Computed values

ScPt₂Zn₃ (P6/mmm, hexagonal)
functional: r²SCAN
a-axis length: 5.109 Å
c-axis lattice parameter: 4.276 Å